Calculated properties

an isolated neutral Si–As atom pair (pair energy minus the sum of the isolated-atom energies, lowest state found) was studied in scalar-relativistic PBE0 (remark: not checked against measurements), where its interaction energy (1.1 Å apart) equals 49.24 eV, its interaction energy (1.2 Å apart) equals 32.10 eV, its interaction energy (1.3 Å apart) equals 20.13 eV, its interaction energy (1.4 Å apart) equals 11.74 eV, its interaction energy (1.5 Å apart) equals 5.963 eV and its interaction energy (1.6 Å apart) equals 2.099 eV.
an isolated neutral V–Rb atom pair (pair energy minus the sum of the isolated-atom energies, lowest state found) was studied in scalar-relativistic MP2 (remark: not checked against measurements), where its interaction energy (0.35 Å apart) equals 4075.6 eV, its interaction energy (0.4 Å apart) equals 2783.8 eV, its interaction energy (0.45 Å apart) equals 1967.5 eV, its interaction energy (0.5 Å apart) equals 1439.6 eV, its interaction energy (0.6 Å apart) equals 832.2 eV and its interaction energy (0.7 Å apart) equals 506.0 eV.